Simulation summary

Rh5CrMg4 in No. 123 was studied in r²SCAN, where its mean Mg Bader volume equals 5.1 Å3, its mean Cr Bader volume equals 10.2 Å3 and its mean Rh Bader volume equals 22.9 Å3.
CdCe2O2Se2 in No. 137 was studied in r²SCAN, where its mean Ce Bader volume equals 19.1 Å3, its mean Cd Bader volume equals 21.6 Å3, its mean O Bader volume equals 12.8 Å3 and its mean Se Bader volume equals 33.0 Å3.
Zr9C4O2 in No. 165 was studied in r²SCAN, where its mean Zr Bader volume equals 16.0 Å3, its mean C Bader volume equals 14.9 Å3 and its mean O Bader volume equals 11.1 Å3.
Within r²SCAN, La2MgPt3Si4 in P-4m2 is found to have a mean La Bader volume of 20.7 Å3, a mean Mg Bader volume of 5.8 Å3, a mean Pt Bader volume of 25.2 Å3 and a mean Si Bader volume of 16.3 Å3.
GdNa2IO6 in No. 14 was studied in r²SCAN, where its mean Na Bader volume equals 8.4 Å3, its mean Gd Bader volume equals 14.5 Å3, its mean I Bader volume equals 8.2 Å3 and its mean O Bader volume equals 14.8 Å3.
TaGd3O7 in No. 62 was studied in r²SCAN, where its mean Gd Bader volume equals 14.7 Å3, its mean Ta Bader volume equals 8.9 Å3 and its mean O Bader volume equals 14.0 Å3.
Gd2Si4CN6 in No. 14 was studied in r²SCAN, where its mean Gd Bader volume equals 15.3 Å3, its mean Si Bader volume equals 3.5 Å3, its mean C Bader volume equals 17.4 Å3 and its mean N Bader volume equals 15.3 Å3.
Rh4MnCa2As3 in No. 115 was studied in r²SCAN, where its mean Ca Bader volume equals 13.1 Å3, its mean Mn Bader volume equals 12.7 Å3, its mean Rh Bader volume equals 20.0 Å3 and its mean As Bader volume equals 19.0 Å3.
AuRhBa3 in No. 11 was studied in r²SCAN, where its mean Ba Bader volume equals 35.4 Å3, its mean Rh Bader volume equals 38.3 Å3 and its mean Au Bader volume equals 47.7 Å3.
Within r²SCAN, SrAg6Al6 in Immm is found to have a mean Sr Bader volume of 17.6 Å3, a mean Ag Bader volume of 22.2 Å3 and a mean Al Bader volume of 13.9 Å3.
Within r²SCAN, Sc3NiGa3 in C2/m is found to have a mean Sc Bader volume of 12.2 Å3, a mean Ni Bader volume of 18.5 Å3 and a mean Ga Bader volume of 24.0 Å3.
ScHfZnGa in F-43m was studied in r²SCAN, where its mean Sc Bader volume equals 11.6 Å3, its mean Hf Bader volume equals 17.9 Å3, its mean Zn Bader volume equals 19.8 Å3 and its mean Ga Bader volume equals 22.8 Å3.